DFT results

Within r2SCAN molecular dynamics, the recoil ejection of SiI from the surface of (100) face of silicon, 2×1 reconstructed and covered with one hydrogen per dimer atom, after 5.1 hydrogen atoms per square nanometer are swapped for iodine (kick along the outward normal to the group SiI as a whole, which has 3 Si-Si bonds to the surface and whose Si lies 2.35 Å below the highest atom, 1.18 nm² cell at 0 K) (remark: not checked against measurements) is found to have an outward kinetic energy left to the Si once it has escaped (estimated after a recoil of 28.13 eV) of 1.37 eV and an outward kinetic energy left to the SiI once it has escaped (estimated after a recoil of 33.15 eV) of 24.30 eV.
Within HSE06 hybrid DFT, Ge_Ga with added H near the a-HfO₂/a-InGaZnO₄ interface (2.9 Å into the amorphous InGaZnO4 from interface 1) (remark: one site in one model; one charge is only metastable; the glass itself may hold the carrier; includes a wider rearrangement of the stack; this method missed its lab check) is found to have a transition level above valence band of amorphous InGaZnO4 (+2/+1) of 3.26 eV and a transition level above valence band of amorphous InGaZnO4 (+2/0) of 2.86 eV.
N on O's site near the interface of SiO2 on Si3N4 (0.3 Å into the amorphous SiO2 from interface 2, at a site bonded to 2 Si) was studied in HSE06 hybrid DFT (remark: one site in one model; this method missed its lab check), where its effective correlation energy U (charge 0) equals 1.57 eV.
Within HISS, a scandium substitutional on aluminum in rhombohedral perovskite LAO (net spin 1 μB at charge +1 and 0 μB at charge 0) is found to have a mass-weighted displacement ΔQ between the charge states (+1/0) of 2.70 amu^½ Å and a largest displacement of an atom between the charge states (+1/0) of 0.22 Å.
Within HSE06 hybrid DFT, interstitial H in amorphous In-Sn-Zn oxide (In:Sn:Zn = 4:1:1) (mean over 3 sites with 2 In around the hydroxyl's O) (remark: a learned potential made the glass; not checked against measurements) is found to have a lowest single-hop barrier (charge +1, the proton moves to another O) of 0.61 eV.
the reaction CH₂CHCH₂* → CH₂CHCH* + H* on Ni-terminated δ-Ni₂Si(100) (axes b < a < c) precovered with 5.7 SiCl per nm² (1.05 nm² cell) was studied in RPBE//rev-vdW-DF2 (remark: the layer rearranges into a higher form than its reference, and a lower one may exist), where its activation barrier from the adsorbed reactant equals 1.42 eV, its reverse activation barrier from the separately adsorbed products equals 0.80 eV and its energy of the transition state less that on the clean surface, both relative to the gas equals 1.01 eV.
An O atom (neighbours Ga at 1.87 Å (which has 4 O), In at 2.06 Å (7 O), In at 2.18 Å (6 O); 3.84 Å from the defect) at an O vacancy (charge 0; the missing O was bonded to 1 In and 2 Ga; nearest metals Ga at 1.5 Å, In at 1.5 Å, Ga at 2.5 Å, Ga at 3.3 Å and In at 3.4 Å) in amorphous In-Ga oxide (In:Ga = 1:2) was studied in r2SCAN with a full core hole (remark: such values missed their lab check; a learned potential made the glass), where its shift of the onset of the O K-edge absorption (relative to the same atom without the defect) equals -0.26 eV and its shift of the centroid of the O K-edge absorption (relative to the same atom without the defect) equals -0.05 eV.
Within LAK on r2SCAN geometries, an O atom (neighbours Ga at 1.89 Å (which has 4 O), Ga at 1.93 Å (4 O), Ga at 1.94 Å (4 O); 2.22 Å from the defect) at an O vacancy (charge +2; the missing O was bonded to 3 Ga; nearest metals Ga at 2.2 Å, Ga at 2.3 Å, Ga at 2.4 Å, Ga at 2.9 Å and Ga at 3.3 Å) in amorphous Ga-Zn mixed oxide with a molar Ga-to-Zn ratio of 5:1 (remark: such values missed their lab check; a learned potential made the glass) is found to have a quadrupole coupling C_Q of ¹⁷O of 6.81 MHz and a field-gradient asymmetry η of 0.20.
An iridium substitutional on zinc in tetragonal ordered Mg₀.₅Zn₀.₅Se (P4̄m2, No. 115) (an ordered alloy) was studied in HSE06 hybrid DFT, where its distance from the Ir atom to its nearest neighbour, Se (charge -1) equals 2.44 Å and its displacement of the Ir atom from the lattice site (charge -1) equals 0.50 Å.
The rearranged defect that replaces one Al with O in orthorhombic Al₃Ni (Pnma, No. 62) was studied in r2SCAN meta-GGA, where its distance from the O defect atom to the nearest Al site of the perfect lattice equals 1.54 Å.
A Si atom (bonded to 2 H, and to 2 Si and Ti of the surface) of intact adsorbed SiH2 on bare C54-TiSi2(001) (coverage 0.64 per nm²) was studied in r2SCAN on r2SCAN+rVV10 geometries (remark: the thin slab distorts; the surface is metastable, as it has a lower form), where its Bader charge of Si (ground state) equals 0.75 e, its Bader charge of Si (with the core hole, counting its charge) equals -0.56 e and its adsorbate's gain of Bader electrons with the core hole (which overstates the charge transfer) equals 1.71.
gaseous CoCp(py) (name: (cyclopentadienyl)(pyridine)cobalt) was studied in ωB97M-V//ωB97X-D3(BJ) (remark: spin-contaminated), where its C 2p share of the extra electron's orbital in the relaxed anion equals 61 %, its N 2p share of the extra electron's orbital in the relaxed anion equals 21 %, its Co 3d share of the extra electron's orbital in the relaxed anion equals 14 % and its root-mean-square radius of the extra electron's orbital in the relaxed anion equals 2.2 Å.
Within HSE06 (relaxed in HSE06) + transition-state theory with r2SCAN prefactors, H interstitial in amorphous SnO₂ (156-atom sample no. 6) (remark: a learned potential made the glass; the activation energy is too high, to judge by measurements on In-Ga-Zn oxides) is found to have a log10 of the defect's diffusivity in cm²/s (charge +1, at 100 °C) of -19.5, a log10 of the defect's diffusivity in cm²/s (charge +1, at 200 °C) of -15.8, a log10 of the defect's diffusivity in cm²/s (charge +1, at 300 °C) of -13.4 and a log10 of the defect's diffusivity in cm²/s (charge +1, at 400 °C) of -11.7.
the gas-phase ligand exchange WO2Cl2 + BBr3 → WO2BrCl + BBr2Cl was studied in ωB97X-D3(BJ), where its transition-state entropy at 298 K and 1 bar (relative to the separated reactants, singlet path, step 1 of 2) equals -174.4 J/(mol K) and its zero-point contribution to the transition-state enthalpy (relative to the separated reactants, singlet path, step 1 of 2) equals 0.9 kJ/mol.
Within r2SCAN ΔSCF on r2SCAN+rVV10 geometries, an Al atom (in AlCl2; bonded to 2 Cl, and to 2 Ge of the surface) of the adsorbed product of the step AlCl3 → AlCl2* + Cl* on bare Ge(100), with buckled dimers (p(2×2)) (coverage 0.78 per nm²) (remark: its lab check passed, but had no case like this; its calibration, in a metal, may not carry over; the product may have lower forms) is found to have a core-level Al 2p3/2 binding energy (from the vacuum level of the adsorbate-free surface, calibrated to one measured line) of 78.35 eV.
Within r2SCAN+rVV10//rev-vdW-DF2, SiH₂Cl on Si-terminated CoSi₂(111) with 9.0 Cl atoms per nm² preadsorbed (1.12 nm² cell) (remark: the same calculation in rev-vdW-DF2 missed its lab check on clean surfaces; may include a further rebuilding of the surface) is found to have a formation energy (against SiH4(g), HCl(g) and H2(g)) of -0.52 eV and a change in adsorption energy from the clean surface (positive if weaker) of 1.38 eV.
Chromium in an interstitial position in cubic ordered AlSb₀.₇₅As₀.₂₅ (P4̄3m, No. 215) (an ordered alloy) was studied in HSE06 hybrid DFT (remark: a lower state may be missing; a further charge may be stable; this method missed its lab check), where its lowest stable charge equals 0.00 e.
Within HSE06 hybrid DFT, Be on Al's site in α-Al2O3 (R-3c) (charge 0, spin 1/2, about C1 symmetry, nucleus: Al with 6 O at 1.85 to 1.97 Å, 3.35 Å from the atom with the most spin) (remark: the isotropic part lacks core polarization) is found to have an isotropic ²⁷Al hyperfine coupling a of -4.68 MHz and an axial ²⁷Al hyperfine coupling b (A∥ = a + 2b) of 0.45 MHz.
Within r2SCAN meta-GGA, an O atom (bonded to 1 In, 1 Ga and 1 Zn; 3.34 Å from the defect) at an O vacancy (charge 0; the missing O was bonded to 1 In, 1 Ga and 2 Zn; nearest metals Zn at 1.8 Å, In at 1.9 Å, Zn at 1.9 Å, Ga at 2.5 Å and Zn at 3.4 Å) in amorphous 1:1:2 indium-gallium-zinc oxide (remark: not checked against measurements; a learned potential made the glass; with the core hole its sign may differ) is found to have an initial-state O 1s binding-energy shift (relative to its element's mean in the defect-free film) of 0.03 eV and an initial-state O 1s binding-energy shift (relative to the same atom without the defect) of -0.12 eV.
chd adsorbed on Mo(110) precovered with 8.0 Cl per nm² (1.12 nm² cell, chd: 1,3-cyclohexadiene) was studied in optB88-vdW//rev-vdW-DF2 (remark: the same calculation in rev-vdW-DF2 missed its lab check on clean surfaces), where its adsorption energy (negative if bound) equals -0.53 eV.
Within r2SCAN meta-GGA, an O atom (of a hydroxyl; neighbours In at 2.12 Å (which has 5 O), In at 2.14 Å (5 O), In at 2.63 Å (6 O); H at 0.991 Å; 0.99 Å from the defect) at interstitial H (charge +1; as a hydroxyl; nearest metals Ga at 2.6 Å, In at 2.7 Å, In at 2.8 Å, In at 2.9 Å and Zn at 3.3 Å) in amorphous 5:1:6 indium-gallium-zinc oxide (remark: such values missed their lab check; a learned potential made the glass; the sign means little, as η is near 1) is found to have a quadrupole coupling C_Q of ¹⁷O of -5.63 MHz and a field-gradient asymmetry η of 0.91.
interstitial H in amorphous In-W oxide (In:W = 14:1) (mean over samples, Fermi level at the conduction band minimum, against ½H2) was studied in HSE06 hybrid DFT (remark: a learned potential made the glass; the activation energy is too high, to judge by measurements on In-Ga-Zn oxides), where its lowest formation energy plus long-range migration barrier (charge +1) equals -0.16 eV.
Within HSE06 hybrid DFT, a scandium substitutional on silicon in 3C-silicon carbide (3C polytype, charge 0, spin 1/2, about C3v symmetry, nucleus: Si with 4 C at 1.88 to 1.89 Å, 3.3 Å from the atom with the most spin, mean of 3 alike) (remark: the isotropic part lacks core polarization) is found to have a principal ²⁹Si hyperfine value (smallest in size) of 1.88 MHz, a principal ²⁹Si hyperfine value (middle in size) of 2.82 MHz and a principal ²⁹Si hyperfine value (largest in size) of 3.19 MHz.
Within r2SCAN meta-GGA, an Mo atom dissolved interstitially in amorphous MgSiO₃ (charge +2, Fermi level at mid-gap, mean over cells' lowest sites) (remark: not checked against measurements; a learned potential made the glass; the glass settled further in some cells) is found to have a solution energy (against bulk Mo) of 3.04 eV and a solution energy (against a free Mo atom) of -2.57 eV.
Within PBEsol ΔSCF on r2SCAN geometries, N on O's site next to interstitial H in α-quartz GeO2 (P3121) (charge 0, atom: N with 1 H at 1.02 Å and 2 Ge at 1.81 Å, part of the defect) (remark: such values missed their lab check) is found to have a core-level N 1s binding-energy shift (relative to N on O's site at charge -1) of 2.52 eV.
Within HISS, a Ge vacancy with added H near the interface of pseudomorphic Si0.5Ge0.5 on Si(001) (3.5 Å into the Si0.5Ge0.5 from interface 1) (remark: one site in one model; shallow levels aren't counted) is found to have a stable charge with the Fermi level at the VBM of Si0.5Ge0.5 of 0.00 e and a stable charge with the Fermi level at the CBM of Si0.5Ge0.5 of -2 e.
Within r2SCAN+rVV10, one HF molecule in SiOₓ glass (x = 1.75, simulated as Si₄₀O₇₀) (at one cell's lowest site, centred 2.54 Å from the nearest atom of the undisturbed glass, closest contact H to O 1.63 Å, at rest) (remark: the glass is a bond-switching model) is found to have a harmonic wavenumber of the guest with the glass held still (highest mode) of 3430 cm-1, a harmonic wavenumber of the guest with the glass held still (2nd highest mode) of 840 cm-1, a harmonic wavenumber of the guest with the glass held still (3rd highest mode) of 630 cm-1, a harmonic wavenumber of the guest with the glass held still (4th highest mode) of 230 cm-1, a harmonic wavenumber of the guest with the glass held still (5th highest mode) of 130 cm-1 and a harmonic wavenumber of the guest with the glass held still (6th highest mode) of 100 cm-1.
Within HSE06 on r2SCAN geometries, an O atom (bonded to 1 Ga and 3 Zn; 2.75 Å from the defect) at interstitial H (charge -1; as H on metal; nearest metals Zn at 1.7 Å, Zn at 1.7 Å, Ga at 2.6 Å, Ga at 3.0 Å and Zn at 3.4 Å) in amorphous Ga-Zn mixed oxide with a molar Ga-to-Zn ratio of 1:1 (remark: such values missed their lab check; a learned potential made the glass; the structure isn't a minimum in HSE06; usually not the lowest form at this charge) is found to have a quadrupole coupling C_Q of ¹⁷O of -1.70 MHz.
A surface Si atom (bonded to 2 Si and Ge, and to C of the adsorbate; 0.7 Å below the adsorbate-free surface's top heavy atom) beside reacted Mo(CO)6 (split into C5MoO5 (on Ge and Si) and CO (on Si)) on (100)-oriented Si₀.₅Ge₀.₅ with a bare surface (tilted dimers, p(2×2) superstructure) (coverage 0.82 per nm²) was studied in HSE06 ΔSCF on r2SCAN+rVV10 geometries (remark: its lab check passed, but had no case like this; one random arrangement of the alloy; other products may be lower), where its core-level Si 2p3/2 binding energy (from the vacuum level of the adsorbate-free surface, calibrated to one measured line) equals 104.92 eV and its core-level Si 2p3/2 binding-energy shift (relative to the substrate's own line) equals 0.70 eV.
SiH₂I/RhSi(011) (MnP-type, b < a < c setting, Si-terminated) with 8.8 Cl/nm² preadsorbed (1.58 nm² cell) was studied in optB88-vdW//rev-vdW-DF2 (remark: the same calculation in rev-vdW-DF2 missed its lab check on clean surfaces), where its formation energy (against SiH4(g), HI(g) and H2(g)) equals -1.81 eV and its change in adsorption energy from the clean surface (positive if weaker) equals 0.42 eV.
Within harmonic transition-state theory on optB88-vdW//rev-vdW-DF2, the elementary step SiH₃Cl* → SiH₂Cl* + H* on the Co/Si-terminated CoSi(100) surface precovered by 3.2 Me-amd nm⁻² (1.56 nm² cell, Me-amd: N,N'-dimethylacetamidinate) (remark: the same calculation in rev-vdW-DF2 missed its lab check on clean surfaces' barriers; the surface itself rearranges; the layer rearranges into a higher form than its reference, and a lower one may exist; it may split as it lands; the layer has a lower arrangement that the search missed) is found to have a log10 of the forward rate constant in s⁻¹ (200 °C) of 11.5, a log10 of the forward rate constant in s⁻¹ (300 °C) of 11.9 and a log10 of the forward rate constant in s⁻¹ (400 °C) of 12.1.
An O atom (bonded to 1 In, 1 Ga and 2 Zn; 3.49 Å from the defect) at interstitial H (charge -1; as H on metal; nearest metals Zn at 1.6 Å, Zn at 1.7 Å, Zn at 2.8 Å, Zn at 2.8 Å and Ga at 3.0 Å) in amorphous 2:1:3 indium-gallium-zinc oxide was studied in r2SCAN meta-GGA (remark: not checked against measurements; a learned potential made the glass; usually not the lowest form at this charge; without the cell's charged background, about 0.2 eV higher per unit of positive charge; with the core hole its sign may differ), where its initial-state O 1s binding-energy shift (relative to its element's mean in the defect-free film) equals 0.80 eV and its initial-state O 1s binding-energy shift (relative to the same atom without the defect) equals 0.22 eV.